Calculated properties

Formula, Symmetry, System, Theory, Remark, Result
adsorbed atomic nitrogen on the pristine β-Ga₂O₃(010) surface, -, 0.73/nm² coverage, r2SCAN+rVV10, "the surface is metastable, as it has a lower form; a bond of the surface opens", minimum N-Ga distance between adsorbate N and surface Ga 1.97 Å; minimum N-O distance between adsorbate N and surface O 1.33 Å
zinc-blende GaSb, F-43m, "interstitial Cl, in the growth that favours it most, with chemical potentials relative to the elements of -1.68 eV for Cl", r2SCAN+rVV10 with HSE06 band edges, an unsure finite-size correction; a lower state may be missing; not converged with the cell's size; not checked against measurements, charge-state +1 formation energy (EF at the VB maximum) 2.03 eV; defect formation enthalpy with the Fermi energy at midgap 2.47 eV
underdense amorphous InGaZnO₄ of density 4.75 g/cm³, -, "O atom (bonded to 1 In, 1 Ga and 1 Zn; 3.86 Å from the defect) at an O vacancy (charge +2; the missing O was bonded to 1 In and 2 Ga; nearest metals Ga at 1.9 Å, Ga at 2.0 Å, In at 2.4 Å, Ga at 3.3 Å and Ga at 3.5 Å)", DFT (r2SCAN), "not checked against measurements; a learned potential made the glass; without the cell's charged background, about 0.2 eV higher per unit of positive charge; with the core hole its sign may differ", initial-state oxygen 1s core-electron binding energy minus its mean value in the film without defects 0.01 eV; initial-state O 1s core-level shift (CLS) from the same atom's binding energy in the pristine structure 0.15 eV
"Cl-covered Ru(0001) at a coverage of 7.9 Cl atoms/nm², starting from the clean surface", -, "removal of one surface atom as Ru(g), 0.76 nm² surface cell", rev-vdW-DF2//r2SCAN+rVV10, not checked against measurements; an upper bound, "energy cost of removal at the easiest site found, with any ligands abstracted from the surface 8.22 eV"
MoSi2, I4/mmm, "free-standing 1.81 nm thick (110) film, 8 atomic layers, with 5.6 N atoms/nm² adsorbed in an ordered layer on the top face, 300 K, current along [1-1-1]", DFT (r2SCAN), not checked against measurements, ballistic conductance divided by width (Gb/W) 4.90 G₀/nm; G_ballistic/A 0.209 ×10¹⁵ S/m²; area-normalized ballistic conductance relative to bulk 1.55; electrical conductivity normalized to the bulk value for the same constant relaxation time 0.800; fraction of the adsorbate-free film's ballistic conductance along the same lattice direction 0.766
tetragonal (P42/nmc) ZrO2 with Mg on 6.25% of the cation sites and compensating vacancies on 3.12% of the O sites, -, "clamped to the polar phase's (001) plane at -2% biaxial strain, in its own lowest orientation, one quasi-random Zr30Mg2O62 cell", DFT (r2SCAN), not checked against measurements, calculated electronic band gap (counting any defect levels) 4.46 eV
abstraction reaction ZnCl₂ + CH₃ → ZnCl + CH₃Cl in the gas phase, -, -, r2SCAN-D4//ωB97X-D3(BJ), -, ΔrH(298 K) 86.5 kJ mol⁻¹
a random wurtzite Ga0.833In0.167N alloy, -, -, DFT (r2SCAN), -, mean Bader charge on gallium atoms 1.66 e; mean Bader charge on indium atoms 1.57 e; mean Bader charge on nitrogen atoms -1.65 e